DFT results

Calculations on Ir at an interstitial site in monoclinic hafnium oxide (net spin 1 μB at charge 0 and 0 μB at charge -1, in a metastable form at charge 0) with r2SCAN (remark: one charge is never the lowest (negative U); the host also self-traps holes; such energies were too low in their lab check) yield a vertical emission energy for radiative capture of a hole by the defect in charge state -1 of 1.59 eV and an E_abs for hole photoemission to the valence band from q = 0 (vertical) of 3.63 eV. With HISS, we obtain for a Ga-on-N antisite defect in wurtzite gallium nitride (space group P63mc) (net spin 0 μB at charge +4 and 1 μB at charge +3) (remark: one charge is never the lowest (negative U); an unsure charge correction; such values missed their lab check) a vertical transition energy for radiative electron capture, initial charge state +4 of 1.93 eV, an E_opt (vertical), electron photoionization to the conduction band from charge +3 of 3.44 eV, a vertical emission energy for radiative capture of a hole by the defect in charge state +3 of 0.62 eV and an E_abs for hole photoemission to the valence band from q = +4 (vertical) of 2.13 eV. With HSE06, we obtain for interstitial Au in alpha-quartz SiO2 (space group P3221) (net spin 0 μB at charge +1 and 1 μB at charge 0) (remark: one charge is never the lowest (negative U); such energies were too low in their lab check) a vertical transition energy for radiative electron capture, initial charge state +1 of 0.70 eV, an E_opt (vertical), electron photoionization to the conduction band from charge 0 of 4.40 eV, a vertical emission energy for radiative capture of a hole by the defect in charge state 0 of 3.42 eV and an E_abs for hole photoemission to the valence band from q = +1 (vertical) of 7.12 eV. Calculations on a vacancy of C next to a vacancy of C in 4H-SiC (space group P63mc) (on the hexagonal site of C and the quasi-cubic site of C, net spin 1 μB at charge +3 and 0 μB at charge +2) with r2SCAN (remark: the pair isn't bound at some charges; such energies were too low in their lab check) yield a vertical transition energy for radiative electron capture, initial charge state +3 of 1.91 eV and an E_abs for hole photoemission to the valence band from q = +3 (vertical) of 0.70 eV. Calculations on Si at the Zr position in m-zirconia (net spin 1 μB at charge -1 and 0 μB at charge -2) with HSE06 (remark: the host also self-traps holes; such energies were too low in their lab check) yield a vertical emission energy for radiative capture of a hole by the defect in charge state -2 of 3.67 eV. With DD-r2SCAN, we obtain for Ti at an interstitial site in diamond cubic silicon (net spin 3 μB at charge +1 and 2 μB at charge 0) (remark: this level is far from its measurements; such values missed their lab check) a vertical transition energy for radiative electron capture, initial charge state +1 of 0.10 eV, an E_opt (vertical), electron photoionization to the conduction band from charge 0 of 0.19 eV, a vertical emission energy for radiative capture of a hole by the defect in charge state 0 of 0.96 eV and an E_abs for hole photoemission to the valence band from q = +1 (vertical) of 1.04 eV. With HISS, we obtain for a native Si interstitial in beta-silicon nitride (space group P63/m) (net spin 0 μB at charge 0 and 1 μB at charge -1) (remark: the spin is unsure; a lower electronic state was found; such values missed their lab check) a vertical transition energy for radiative electron capture, initial charge state 0 of 0.39 eV, an E_opt (vertical), electron photoionization to the conduction band from charge -1 of 3.34 eV, a vertical emission energy for radiative capture of a hole by the defect in charge state -1 of 3.28 eV and an E_abs for hole photoemission to the valence band from q = 0 (vertical) of 6.24 eV. Calculations on a Si monovacancy in sinoite (disilicon dinitride oxide) (net spin 1 μB at charge +1 and 0 μB at charge 0) with r2SCAN (remark: such energies were too low in their lab check) yield a vertical transition energy for radiative electron capture, initial charge state +1 of 3.95 eV and an E_abs for hole photoemission to the valence band from q = +1 (vertical) of 1.68 eV. With HSE06, we obtain for Fe at the Ga position in IGZO (space group P2/m) (with its cations ordered, net spin 4 μB at charge +1 and 5 μB at charge 0) (remark: such energies were too low in their lab check) a vertical transition energy for radiative electron capture, initial charge state +1 of 1.21 eV and an E_abs for hole photoemission to the valence band from q = +1 (vertical) of 1.81 eV. Calculations on a Cu substitutional in carbon (space group Fd-3m) (net spin 2 μB at charge -1 and 1 μB at charge -2) with r2SCAN (remark: such energies were too low in their lab check) yield a vertical transition energy for radiative electron capture, initial charge state -1 of 0.67 eV, an E_opt (vertical), electron photoionization to the conduction band from charge -2 of 0.95 eV, a vertical emission energy for radiative capture of a hole by the defect in charge state -2 of 3.41 eV and an E_abs for hole photoemission to the valence band from q = -1 (vertical) of 3.69 eV. With r2SCAN, we obtain for Pt at the Ga position in monoclinic gallium oxide (on the Ga site with 6 O neighbours at a mean 2.00 Å, net spin 0 μB at charge +1 and 1 μB at charge 0) (remark: the host also self-traps holes; such energies were too low in their lab check) a vertical emission energy for radiative capture of a hole by the defect in charge state 0 of 1.28 eV. With DD-r2SCAN, we obtain for Ir at the Al position in α-alumina (net spin 1 μB at charge +1 and 0 μB at charge 0) (remark: such values missed their lab check) a vertical transition energy for radiative electron capture, initial charge state +1 of 5.79 eV, an E_opt (vertical), electron photoionization to the conduction band from charge 0 of 7.89 eV, a vertical emission energy for radiative capture of a hole by the defect in charge state 0 of 2.26 eV and an E_abs for hole photoemission to the valence band from q = +1 (vertical) of 4.35 eV. With r2SCAN, we obtain for a Hf monovacancy in hafnon (hafnium silicate) (net spin 1 μB at charge +1 and 0 μB at charge 0) (remark: such energies were too low in their lab check) a vertical transition energy for radiative electron capture, initial charge state +1 of 4.58 eV and an E_abs for hole photoemission to the valence band from q = +1 (vertical) of 1.42 eV. With HSE06, we obtain for an O substitutional in germanium-I (net spin 0 μB at charge 0 and 1 μB at charge -1) (remark: it has rearranged away from the named sites; such energies were too low in their lab check) a vertical transition energy for radiative electron capture, initial charge state 0 of 0.35 eV, an E_opt (vertical), electron photoionization to the conduction band from charge -1 of 0.57 eV, a vertical emission energy for radiative capture of a hole by the defect in charge state -1 of 0.22 eV and an E_abs for hole photoemission to the valence band from q = 0 (vertical) of 0.44 eV.